{"formula": "Cd6 S4 Se1 Te1", "sg": "Cm", "xc": "DFT-r2SCAN", "remark": "doubtful", "directional harmonic mean hole mass ⟨1/mh*⟩⁻¹ [m_0]": 0.393}
{"formula": "As1 S3 Sb1", "sg": "Pnma", "case": "Br on the S site (2-fold site), substituted fraction x = 1/24", "xc": "HSE06+D3(BJ)", "remark": "doubtful", "ΔE_sub [eV]": 0.47}
{"formula": "Au2 Nb1", "sg": "P6/mmm", "case": "Pt on the Au site, 8.33% Pt substitution", "xc": "WC", "electronic DOS in a window of about ±0.4 eV centered on the Fermi energy [states/eV per atom]": 0.332}
{"formula": "Ca4 Se5 Y1(001)", "sg": "I4/mmm", "case": "14.6 Å thick", "xc": "DFT-r2SCAN", "electronic DOS in a window of about ±0.2 eV centered on the Fermi energy [states/eV per atom]": 0.160}
{"formula": "CdGeN2 (cadmium germanium nitride)", "sg": "I-42d", "case": "(110) face, 5.2 Å thick", "xc": "DFT-PBEsol", "IP [eV]": 5.61}
{"formula": "Ge1 Pt1 S2 Se1", "sg": "C2/m", "xc": "MS-PBEl", "theoretical largest spacing between adjacent energy levels near the Fermi level [eV]": 1.132, "theoretical HOMO-LUMO gap [eV]": 1.132}
{"formula": "CoSn2 (cobalt distannide)", "sg": "I4/mcm", "case": "Ir on the Co site, substituted fraction x = 1/8", "xc": "DFT-HSE06", "electronic DOS in a window of about ±0.4 eV centered on the Fermi energy [states/eV per atom]": 0.308}
{"formula": "Cd6 Mg2 S1 Se6 Te1", "sg": "P1", "xc": "DFT-r2SCAN", "formation energy [eV/atom]": -0.90}
{"formula": "Au8 Mg2 Pd1(001)", "sg": "C2/m", "case": "6.2 Å thick", "xc": "DFT-PBEsol", "vacuum work function [eV]": 4.91}
{"formula": "Ga5 Ti4 V1(110)", "sg": "P4/mmm", "case": "3.9 Å thick", "xc": "DFT-HSE06", "electronic DOS in a window of about ±0.2 eV centered on the Fermi energy [states/eV per atom]": 0.174, "spin polarization ratio near the Fermi energy [%]": 36.06, "largest atomic spin magnetic moment [μ_B]": 2.389}
{"formula": "La2 Na1 Nb1 O6", "sg": "R3", "case": "neutral antisite Nb on the La sublattice (site 2 of 2), supercell size: 30 atoms", "xc": "DD-r²SCANH", "remark": "doubtful", "theoretical largest spacing between adjacent energy levels near the Fermi level [eV]": 2.695}
{"formula": "Al2 In1 Ir3(110)", "sg": "P4/mmm", "case": "4.2 Å thick", "xc": "DFT-HSE06", "vacuum work function [eV]": 4.85}
{"formula": "As2 Cu2 La1 Sr1(11-20)", "sg": "P-3m1", "case": "6.2 Å thick", "xc": "PET-MAD-S 1.6 (machine-learned potential)", "surface energy σ [J m-2]": 1.09}
{"formula": "Mo1 Re1 S3 Te1", "sg": "Pm", "case": "isolated sheet, 1L nanosheet", "xc": "DFT (LDA)", "remark": "doubtful: it includes the strain energy of another functional's geometry", "formation energy [eV/atom]": -0.53}
{"formula": "Ca2 Ir3 V1(10-10)", "sg": "P63/mmc", "case": "9.5 Å thick", "xc": "DFT-HSE06", "electronic DOS in a window of about ±0.2 eV centered on the Fermi energy [states/eV per atom]": 0.384}
{"formula": "Au1 I3 Na1(010)", "sg": "C2/m", "case": "8.1 Å thick", "xc": "DFT-HSE06", "IP [eV]": 6.96}
{"formula": "C1 Cr3 Ga1", "sg": "Cmcm", "xc": "MACE-MPA-0 (machine-learned potential)", "atomic volume [Å³ per atom]": 11.2}
{"formula": "Mo3 Pt1 S4 Te4", "sg": "R3m", "xc": "DFT-r2SCAN", "a [angstrom]": 7.180, "lattice constant c [angstrom]": 18.42, "crystal density [g/cc]": 6.795, "average distance from each atom to its closest neighbor [angstrom]": 2.493, "average distance between S and its 3 nearest neighbours [angstrom]": 2.385}
{"formula": "MgCdSe2", "sg": "Cm", "xc": "DFT-PBEsol", "G_Hill [GPa]": 15.14, "Young's modulus E in the Hill approximation [GPa]": 41.25, "Poisson's ratio (Voigt–Reuss–Hill average)": 0.363, "aggregate compressional wave velocity VP [km/s]": 3.941, "isotropic aggregate VS [km/s]": 1.829, "Debye temperature from elastic constants [K]": 204.3}
{"formula": "Cl3 I1 N1 V1", "case": "S on the Cl site (site 3 of 3) in a sheet, 8.33% S substitution", "xc": "DFT-PBEsol", "remark": "doubtful", "IP [eV]": 6.35}
{"formula": "Cd3 S4 Se2 Zn3", "sg": "P-4m2", "case": "neutral Zn-site vacancy (next to 4 S), supercell size: 24 atoms", "xc": "DD-r²SCANH", "remark": "doubtful: the moment doesn't fit the electron count, so bands are partly filled on this k-mesh", "theoretical largest spacing between adjacent energy levels near the Fermi level [eV]": 1.831, "theoretical HOMO-LUMO gap [eV]": 0.000, "cell spin magnetic moment [μ_B]": 1, "largest atomic spin magnetic moment [μ_B]": 0.219}
{"formula": "FeIr2Pd", "sg": "R3m", "case": "(11-20) surface, 4.0 Å film", "xc": "DFT-r2SCAN", "remark": "doubtful", "vacuum work function [eV]": 4.50}
{"formula": "C2 N2 Nb3 Ti1(100)", "sg": "I4/mmm", "case": "4.4 Å thick", "xc": "DFT-PBEsol", "vacuum work function [eV]": 3.25}
{"formula": "In4 S1 Se3", "sg": "P2/m", "case": "isolated sheet, 1L nanosheet", "xc": "rVV10", "effective mass of electrons [m_0]": 0.19}
{"formula": "CdSe (cadmium selenide)", "sg": "P42/mnm", "case": "(001) face, 6.5 Å thick", "xc": "N12", "theoretical E_gap [eV]": 1.44, "experiment": "bulk CdSe (phase not stated): band gap 1.67 eV (300 K, direct; zincblende and wurtzite not distinguished)"}
{"formula": "Hf3 N5 Ti1 V1", "sg": "R3m", "case": "neutral antisite vanadium on the Ti sublattice, supercell size: 40 atoms", "xc": "DFT-r2SCAN", "remark": "doubtful: the cells may be in different spin or electronic states, so their differences needn't come from the stated change", "electronic DOS in a window of about ±0.4 eV centered on the Fermi energy [states/eV per atom]": 0.342, "spin polarization ratio near the Fermi energy [%]": 7.10, "cell spin magnetic moment [μ_B]": 6.916, "largest atomic spin magnetic moment [μ_B]": 1.552}
{"formula": "4Ha-tantalum diselenide", "case": "C on the Se site (site 1 of 4), substituted fraction x = 1/32", "xc": "DFT-r2SCAN", "remark": "doubtful: it includes the strain energy of another functional's geometry", "ΔE_sub [eV]": 2.14}
{"formula": "Mn2CoS5O", "sg": "Cm", "xc": "rVV10", "electronic DOS in a window of about ±0.4 eV centered on the Fermi energy [states/eV per atom]": 0.547, "spin polarization ratio near the Fermi energy [%]": 29.46, "largest atomic spin magnetic moment [μ_B]": 2.700, "Mn2CoO6–Mn2CoS6 mixing energy (C2/m endmembers as reference) [meV atom⁻¹]": 59.73}
{"formula": "Au1 Ba1 In2 Si1(100)", "sg": "I4mm", "case": "9.2 Å thick", "xc": "DFT-PBEsol", "vacuum work function [eV]": 3.69}
{"formula": "Pb8 Se3 Te5", "sg": "Pmm2", "xc": "DFT-HSE06", "theoretical largest spacing between adjacent energy levels near the Fermi level [eV]": 0.827, "theoretical HOMO-LUMO gap [eV]": 0.827}
{"formula": "F2 Fe1 O2 Sb1", "sg": "C2/c", "case": "Se on the O site, substituted fraction x = 1/12", "xc": "DFT-PBEsol", "cell spin magnetic moment [μ_B]": 0.000, "largest atomic spin magnetic moment [μ_B]": 3.858}
{"formula": "B2 Ir2 Y1(010)", "sg": "Fddd", "case": "6.9 Å thick", "xc": "DFT-r2SCAN", "theoretical E_gap [eV]": 0.00}